We ran LAK on r2SCAN geometries on an O atom (bonded to 1 In, 1 Ga and 1 Zn; 3.87 Å from the defect) at an O vacancy (charge 0; the missing O was bonded to 2 In, 1 Ga and 1 Zn; nearest metals In at 1.8 Å, Zn at 1.9 Å, Ga at 2.2 Å, In at 2.7 Å and Zn at 3.2 Å) in amorphous-phase InGaZnO4 (remark: such values missed their lab check; a learned potential made the glass) and found that its C_Q(¹⁷O) is 5.05 MHz.